Computed values

A Si–Zr defect pair (SiAl–ZrAl) in alpha-aluminum oxide (R3̄c) (charge -1, spin 1/2, about C1 symmetry, nucleus: Al with 6 O at 1.71 to 2.15 Å, 3.38 Å from the atom with the most spin) was studied in DFT-HSE06 (remark: this charge is never the stable one; the isotropic part lacks core polarization), where its ²⁷Al Fermi contact coupling A_iso equals 16.5 MHz and its ²⁷Al anisotropic hyperfine constant b (A∥ = a + 2b) equals 1.03 MHz.
A Ni dopant on an Al site (NiAl) in w-aluminum nitride (charge -1, spin 1, about Cs symmetry, nucleus: Al with 4 N at 1.86 to 1.90 Å, 3.04 Å from the atom with the most spin) was studied in r2SCAN on HSE06 geometries (remark: the isotropic part lacks core polarization), where its ²⁷Al Fermi contact coupling A_iso equals 3.48 MHz and its ²⁷Al anisotropic hyperfine constant b (A∥ = a + 2b) equals 0.69 MHz.